Simulation summary

[SCAN] monoclinic SrAsPN4 [Cc] (remark: doubtful: it includes the strain energy of another functional's geometry): formation enthalpy = -0.6 eV per atom